Task: estimate the MACE-MPA-0 (machine-learned potential) result for FeSb2 (space group I4/mcm) (-1% uniaxial strain along [001]).
Answer: energy relative to the unstrained cell 0.633 meV/atom and uniaxial stress, positive in tension -1.005 GPa

Task: estimate the PET-OMAD-S+D3(BJ) (machine-learned potential) result for GeSi2O6 (space group C222) (+3% uniaxial strain along [001]).
Answer: energy relative to the unstrained cell 3.055 meV/atom and uniaxial stress, positive in tension 2.355 GPa

Task: estimate the DFT-PBEsol result for Sn4As3 (space group R-3m) (+2.4% uniaxial strain along [1-100]).
Answer: energy relative to the unstrained cell 3.090 meV/atom and uniaxial stress, positive in tension 1.666 GPa

Q: What does MACE-MPA-0 (machine-learned potential) give for RhCuAl2 (space group Fm-3m) (+1.12% shear strain between [001] and [110])?
A: The energy relative to the unstrained cell is 0.485 meV/atom and the shear stress is 1.045 GPa.